Within RPBE at r²SCAN's lattice, a complex of niobium substituting for zirconium and carbon substituting for oxygen in monoclinic zirconium(IV) oxide (charge -1, at a 4-fold site of O, C1 symmetry, local vibrational mode: the only one, mainly a stretch of Nb-C) (remark: its lab check passed, but had no case like this) is found to have an ω_harm of 873 1/cm.
Within harmonic transition-state theory on rev-vdW-DF2, the dissociation step *Ru(CO)2 → *Ru(CO) + *CO on the (10-15) facet of Ru (remark: this method missed its lab check on barriers) is found to have a base-10 logarithm of the forward reaction rate constant in s⁻¹ at 200 °C of 11.8, a base-10 logarithm of the forward reaction rate constant in s⁻¹ at 300 °C of 12.0, a base-10 logarithm of the forward reaction rate constant in s⁻¹ at 400 °C of 12.0 and a log10 of the reverse rate constant in s⁻¹ at 300 °C, per site at unit coverages of 10.7.
A complex of substitutional tin and substitutional platinum in elemental silicon (net spin moment: 0 μB for charge +2, 1 μB for charge +1) was studied in HISS (remark: the carrier changes its orbital on the way; such barriers missed their lab check, and real ones can be far lower), where its Marcus electron-capture barrier, q = +2 equals 2.15 eV, its hole capture barrier E_b (classical, CCD, initial charge state q = +1) equals 0.01 eV and its Marcus hole-capture barrier, q = +1 equals 0.01 eV.
Within scalar-relativistic Hartree-Fock, an isolated neutral Na–Ba atom pair (lowest-energy electronic solution found, head-on encounter, energy as E_CM) (remark: not checked against measurements) is found to have an internuclear separation at closest approach for E = 1 eV of 2.873 Å, an internuclear separation at closest approach for E = 3 eV of 2.281 Å, an internuclear separation at closest approach for E = 10 eV of 1.787 Å, an internuclear separation at closest approach for E = 30 eV of 1.410 Å, an internuclear separation at closest approach for E = 100 eV of 1.031 Å and an internuclear separation at closest approach for E = 300 eV of 0.774 Å.
an isolated neutral Kr–Zr atom pair (lowest-lying electronic state obtained) was studied in scalar-relativistic r²SCAN, where its energy gap between the two lowest electronic configurations found at 0.3 Å equals 0.43 eV, its energy gap between the two lowest electronic configurations found at 0.45 Å equals 0.83 eV, its energy gap between the two lowest electronic configurations found at 0.5 Å equals 0.27 eV, its energy gap between the two lowest electronic configurations found at 0.6 Å equals 0.28 eV, its energy gap between the two lowest electronic configurations found at 0.7 Å equals 0.46 eV and its energy gap between the two lowest electronic configurations found at 0.8 Å equals 0.21 eV.
Within r²SCAN+rVV10, H2Se adsorbed at the hydroxylated (001) surface of anatase TiO2, with a terminal OH density of 4.7 nm⁻² (molecularly adsorbed at 0.78 per nm²) (remark: the real surface's reconstruction is left out) is found to have a Bader charge on the adsorbate (net, positive for electron loss) of 0.08 e and an adsorption-induced change in vacuum level, ΔE_vac of -0.14 eV.
Within optB88-vdW//rev-vdW-DF2, AlF/NiAl(110) with mixed Al/Ni termination (remark: the same calculation in rev-vdW-DF2 missed its lab check on binding energies) is found to have a harmonic Gibbs free energy of adsorption at 10 Pa and 200 °C of -0.92 eV, a harmonic Gibbs free energy of adsorption at 10 Pa and 300 °C of -0.69 eV and a harmonic Gibbs free energy of adsorption at 10 Pa and 400 °C of -0.46 eV.
Within r2SCAN, the Σ9 (114)[1-10] symmetric tilt grain boundary in bcc Nb (remark: not checked against measurements; a lower structure may exist) is found to have an ideal work of separation of 3.89 J/m^2.
adsorbed CH3F on Si-terminated tetragonal MoSi2(112) was studied in RPBE//rev-vdW-DF2 (remark: the same calculation in rev-vdW-DF2 missed its lab check), where its E_ad (negative = bound) equals 0.07 eV and its E_form (ref. CH4(g), HF(g), H2(g)) equals 1.28 eV.
Within r²SCAN+rVV10, MgCp2 adsorbed on β-Si3N4(0001) with 6.0 F and 6.0 NH per nm² (molecularly adsorbed at 0.67 per nm²) is found to have a slab deformation energy of 0.02 eV, an adsorbate deformation energy of 0.01 eV, an interaction energy of the deformed adsorbate and surface of -0.56 eV and a nonlocal dispersion component of E_ads of -0.41 eV.
Within ωB97M-V//ωB97X-D3(BJ), the gas-phase dissociative ionization e⁻ + InBr3(PMe3) → InBr3 + PMe3⁺ + 2 e⁻ (remark: not checked against measurements) is found to have a thermodynamic threshold energy at 0 K of 9.22 eV.
A Se atom (bonded to 3 Rh of the surface) of reacted H2Se (split into Se (on Rh) and 2 × H (on Rh)) on clean Rh(111) surface (θ = 1.01 nm⁻²) was studied in RPBE ΔSCF on r²SCAN+rVV10 geometries (remark: its lab check passed, but had no case like this; its calibration, in a metal, may not carry over; other products may be lower), where its BE(Se 3d5/2) relative to the Fermi edge with single-line experimental calibration equals 53.99 eV.
PrAlO3 crystallized in a perovskite lattice (unstressed R-3c cell, pseudocubic setting a ≤ b ≤ c, monodomain, constant strain, 0 K) was studied in PBEsol, where its ε_a(0) equals 24.2, its static relative permittivity along the b axis equals 24.3 and its c-axis static κ equals 24.3.
Within r²SCAN+rVV10, the tetragonal P42/nmc phase of ZrO2 with 12.5% Si on cation sites, the dopants filling neighbouring cation planes one after another, planes normal to the polar phase's c axis (relaxed lattice, Zr28Si4O64 simulation cell) (remark: not checked against measurements) is found to have a shortest pseudocubic lattice parameter of 5.011 Å, a median of the three pseudocubic lattice parameters of 5.040 Å and a pseudocubic long-axis length of 5.228 Å.
dissociative electron attachment to gas-phase HfF yielding F⁻ and Hf was studied in B2GP-PLYP-D3(BJ)//ωB97X-D3(BJ) (remark: not checked against measurements; an atom's spin-orbit lowering may be too small), where its thermodynamic threshold energy at 0 K equals 3.52 eV.
Os on Al's site paired with one Al vacancy in Os2Al3 in No. 139 was studied in PBEsol (remark: the same calculation in r2SCAN missed its lab check on diffusion in compounds; its lowest form is Os vacancy plus 2 × Os on Al's site; a lower path may exist; uses lower magnetic states in which it wasn't relaxed), where its migration energy E_m (∥ c) equals 3.10 eV, its c-axis diffusion activation energy Q, E_f + E_m, stoichiometric composition at 300 °C equals 5.99 eV, its c-direction migration barrier E_m (reference: lowest metastable intermediate on the path) equals 2.42 eV and its energy of the saddle point for c-axis diffusion above the unreconstructed defect configuration equals 2.41 eV.
O_i defect in amorphous Ga-Zn oxide, cation ratio Ga:Zn = 5:1 (charge 0, as a peroxide ion, with O bonded to Ga at 1.94 Å, Ga at 2.27 Å, and O bonded to Ga at 1.92 Å, Zn at 2.25 Å, Ga at 2.32 Å) was studied in r2SCAN (remark: a learned potential made the glass), where its bond distance R_O–O equals 1.467 Å, its largest harmonic vibrational wavenumber with only the defect atoms free to move equals 914 1/cm and its average Bader charge of those O atoms equals -0.71 e.
Mo(CO)6 adsorbed on a-Ta2O5 with a surface OH coverage of 4.7 per nm² (1.27 nm² supercell) was studied in transition-state theory on r²SCAN+rVV10 (remark: not checked against measurements; one patch of a glass that a learned potential made; the slab has a lower form), where its Arrhenius activation energy for molecular desorption (250 °C) equals 0.70 eV, its log10 of the prefactor of molecular desorption in s⁻¹ at 250 °C equals 17.2, its log10 of the rate constant for non-dissociative desorption in s⁻¹ at 150 °C equals 8.8, its log10 of the rate constant for non-dissociative desorption in s⁻¹ at 250 °C equals 10.5, its log10 of the rate constant for non-dissociative desorption in s⁻¹ at 350 °C equals 11.5 and its log10 of the rate constant for non-dissociative desorption in s⁻¹ at 450 °C equals 12.3.
Within PBE0-D3(BJ)//ωB97X-D3(BJ), the gas-phase reaction Si(OCH3)3(CH2CH2CH3) + cyclo[OSiH2OSiH2OSiH2OSiH2] → Si(OCH3)2(CH2CH2CH3)(OSiH2OSiH2OSiH2OSiH2OCH3) (second reactant: a molecular model of a siloxane ring of four Si; surface modeled: silica) (remark: not checked against measurements) is found to have a ΔH_r(T = 298 K) of -38.3 kJ/mol.
Within detailed balance with unit sticking on rev-vdW-DF2, SiO/IrAl(110) with mixed Al/Ir termination (remark: this method missed its lab check on binding energies; a pose that displaces a surface atom is lower) is found to have a log10 of the desorption rate constant in s⁻¹ at 200 °C of -12.9, a log10 of the desorption rate constant in s⁻¹ at 300 °C of -7.9 and a log10 of the desorption rate constant in s⁻¹ at 400 °C of -4.4.
Within r2SCAN, the Σ7 (321)[-111] symmetric tilt grain boundary in rock-salt TiN (remark: not checked against measurements) is found to have a grain-boundary energy γ_GB of 2.45 J/m^2 and an interfacial excess volume per unit area of 0.44 Å.
Within r²SCAN + Boltzmann transport with a constant mean free path, LaNi2Si2 in No. 139 (r2SCAN-relaxed structure) (remark: this method missed its lab check; the bands' parts of the mean Hall coefficient nearly cancel, so unequal scattering could change even its sign) is found to have a Hall carrier concentration n_H at 295 K (from the magnitude of the mean R_H) of 9.90 ×10²² cm⁻³ and a Hall mobility per nanometre of carrier mean free path (T = 295 K) of 0.551 cm²/Vs.
Within HISS, near-interfacial H_i defect in an a-Al2O3/a-InGa3Zn2O8 stack (1.9 Å deep in the amorphous Al2O3 measured from interface #1, number of bonds: 1 to O for charge +1 e, 1 to Ga for charge -1 e) (remark: one site in one model; one charge is only metastable; its depth differs with its charge; the same calculation in HSE06 missed its lab check) is found to have a thermodynamic charge-state transition energy (+1/-1) measured from the valence band top of amorphous InGa3Zn2O8 of 4.09 eV.
Within RPBE//rev-vdW-DF2, AlHI2* → AlI2* + H* on the Al-terminated θ-CuAl2(001) surface is found to have a reaction barrier measured from the adsorbed reactant of 0.43 eV and an apparent activation energy relative to the gas-phase reactant of -0.83 eV.
Within ωB97M-V/C-PCM//B3LYP-D4, the aqueous oxidation of the Si-C bond of SiF3-CH3 (a cluster model of a low-k organosilicate) by peracetic acid (reactants plus 3 explicit H2O, etchant conc. 1 M, multistep oxidative route) (remark: this method missed its lab check; the change with temperature is unreliable; probably too high, as this functional overestimates saddles with a long O-O bond) is found to have a log10 k (Eyring, per bond, k in s⁻¹, 80 °C, 1 M etchant) of -12.2.
Ti(C2H5)Cl3* ⟶ Ti(C2H4)Cl3* + H* at the Al-terminated (110) facet of γ-phase TiAl was studied in rev-vdW-DF2 (remark: further bonds break past the saddle), where its C-H bond length in the transition state (breaking bond) equals 1.55 Å, its magnitude of the imaginary frequency at the transition state in the rigid-slab approximation equals 557 1/cm, its q_Bader(ads) at the TS equals -1.52 e and its ΔZPE‡ (forward) equals -0.11 eV.
Zn on Ti's site in C54 TiSi2 in Fddd was studied in PBEsol (remark: not checked against measurements), where its formation energy change ΔE_form for a -1.5% hydrostatic change in cell volume equals 21 meV, its formation energy change ΔE_form for a +1.5% hydrostatic change in cell volume equals -25 meV, its change in defect formation energy at -2% biaxial strain in the (001) plane equals -68 meV, its change in defect formation energy at +2% biaxial strain in the (001) plane equals -34 meV, its strain-induced shift in formation energy, uniaxial stress along [100], ε = -1% equals -32 meV and its strain-induced shift in formation energy, uniaxial stress along [100], ε = +1% equals 21 meV.
Within r²SCAN-D4//ωB97X-D3(BJ), the gas-phase dissociation Fe(CO)4 → Fe(CO)3 + CO (remark: not checked against measurements; a ground state's spin is unsure) is found to have a bond dissociation energy D_0 of 1.67 eV.
Within RPBE-D3//r²SCAN+rVV10, HCl/fluorinated m-HfO2(-111) (18.3 F nm⁻²) (molecularly adsorbed at 0.76 per nm²) (remark: not checked against measurements; the surface is metastable, as it has a lower form; a bond of the surface opens) is found to have an energy of adsorption, negative when adsorption is favorable of -0.14 eV.
A Si atom (bonded to 1 F at 1.59 Å and 3 C at 1.81 to 1.89 Å; bonded to the added F; 0.8 Å into the 4H-SiC from the interface) at a Si dangling bond (backed by three C) with added F (charge 0; 0.2 Å into the 4H-SiC from the interface) in a stack of SiO2/4H-SiC(11-20) was studied in r²SCAN ΔSCF on HSE06 geometries (remark: atoms' shifts narrowly missed their lab check; one small model of the interface; the frozen core made Si's shifts 12% too large in test molecules), where its ΔE_B(Si 2p) relative to the same atom in the defect-free system equals 0.85 eV.
Within r2SCAN, beta-Mn-type Mo3Al2C (r2SCAN-relaxed structure) is found to have a ballistic conductance per unit area across the (001) plane of 0.322 ×10¹⁵ S/m², a ballistic conductance per unit area across the (110) plane of 0.308 ×10¹⁵ S/m² and a ballistic conductance per unit area across the (111) plane of 0.313 ×10¹⁵ S/m².
an isolated pair of neutral Rb and Cd atoms (lowest electronic state found, relative to the separate atoms) was studied in scalar-relativistic ωB97M-V (remark: not checked against measurements), where its interaction energy at a separation of 2.2 Å equals 3.769 eV, its interaction energy at a separation of 2.4 Å equals 2.299 eV, its interaction energy at a separation of 2.6 Å equals 1.358 eV, its interaction energy at a separation of 2.8 Å equals 0.761 eV, its interaction energy at a separation of 3 Å equals 0.393 eV and its interaction energy at a separation of 3.25 Å equals 0.134 eV.